Computed values

hexagonal HfZr<sub>3</sub> [P6<sub>3</sub>/mmc] / r²SCAN / mean Bader atomic volume of hafnium 27.3 Å^3 / mean Bader atomic volume of zirconium 21.8 Å^3